- Mg$_{5}$STe$_{4}$ (No. 82): LDA volume 30.6 Å³ per atom
- SrBa intermetallic (No. 221): PBEsol density of states within about 0.2 eV of the Fermi level 1.364 states/eV per atom, mean Fermi velocity 2.731 10⁵ m/s, Drude plasma energy (mean over directions) 2.513 eV, resistivity times mean free path, ρλ (mean over directions) 30.21 10⁻¹⁶ Ω m²